When a free-standing HfO$_{2}$ slab (parent phase: tetragonal P42/nmc, orientation: (110), cation layers: 3) (3.6 x 3.6 x 5.2 Å reference cell for hkl, uncovered surfaces) is calculated with LDA on r²SCAN+rVV10 geometries (remark: not checked against measurements), the ΔE$_{bulk}$ of the parent phase relative to the m-phase (P21/c) is 114.6 meV per cation.

We ran r²SCAN on HSE06 geometries on interstitial C in beta-Ga2O3 (C2/m) (charge +3, spin 1/2, about Cs symmetry, nucleus: O with 1 C at 1.35 Å and 1 Ga at 1.96 Å, 1.35 Å from the atom with the most spin) (remark: this charge is never the stable one) and found that its e²qQ/h for ¹⁷O is -7.15 MHz and its Voronoi atomic spin population ρ is 0.061 electrons.

When $\mathrm{Ti_{In}}$-$\mathrm{V_{In}}$ in bixbyite indium oxide (Ia-3) (charge -1, spin 1/2, on the In site with 6 O at a mean 2.18 Å and the In site with 6 O at a mean 2.19 Å, about C1 symmetry, nucleus: O with 3 In at 2.11 to 2.12 Å, 3.04 Å from the atom with the most spin) is calculated with r²SCAN on HSE06 geometries (remark: this charge is never the stable one), the e²qQ/h for ¹⁷O is 2.34 MHz and the Voronoi atomic spin population ρ is 0.082 electrons.

We ran r²SCAN ΔSCF on r²SCAN+rVV10 geometries on an O atom (in C5H9O2; bonded to C, and to Si of the surface; accepting an H bond from O) of reacted acetylacetone (enol) (turned into C5H9O2 (with H from the slab, on Si)) on (111) face of silicon whose topmost atoms each carry a single hydrogen atom (surface concentration Γ = 0.87 nm⁻²) (remark: not checked against measurements; other products may be lower) and found that its O 1s binding energy minus that of O bonded to C in gaseous acetylacetone is -0.85 eV, its initial-state part of the O 1s shift (relative to O bonded to C in gaseous Hacac) is 0.92 eV and its final-state (screening) part of the O 1s shift (relative to O bonded to C in gaseous Hacac) is -1.77 eV.